Computed values

According to r²SCAN, Pd substituting for W in amorphous WN (mean across local environments, one per site) (remark: not checked against measurements; a learned potential made the glass; some hops don't start from their lowest state; sites were chosen for an easy hop of the host's atom) has a vacancy exchange barrier with a neighboring W vacancy of 0.11 eV.
At the PBEsol on r2SCAN geometries level, Al substituting for W in amorphous W50Si20N30 (mean across local environments, one per site) (remark: not checked against measurements; a learned potential made the glass; other atoms move most in some hops; sites were chosen for an easy hop of the host's atom) shows a vacancy exchange barrier with a neighboring W vacancy of 0.73 eV.
According to r²SCAN, B substituting for W in amorphous WN (mean across local environments, one per site) (remark: not checked against measurements; a learned potential made the glass; only 2 sites gave a value; sites were chosen for an easy hop of the host's atom) has a vacancy exchange barrier with a neighboring W vacancy of 1.06 eV.
At the RPBE on r2SCAN geometries level, Rh substituting for W in amorphous WN (mean across local environments, one per site) (remark: not checked against measurements; a learned potential made the glass; some hops end in hardly any well; sites were chosen for an easy hop of the host's atom) shows a vacancy exchange barrier with a neighboring W vacancy of 0.80 eV.